Computed values

We ran LDA on wurtzite-structure Zn₀.₆₇Mg₀.₃₃O with 8.33% cation-site occupancy by gallium and 4.17% charge-compensating metal-site vacancies (stress-free, one quasi-random Zn26Mg16Ga4O48 cell, uniform polarization reversal through the layered hexagonal structure) (remark: not checked against measurements) and found that its polarization switching barrier is 27.7 meV per formula unit and its energy difference between the reversed and initial states at fixed dopant positions is 15.3 meV per formula unit.